Simulation summary

* Sc6AlGaO in P42/mmc: SevenNet-0 (machine-learned potential) B0 109 GPa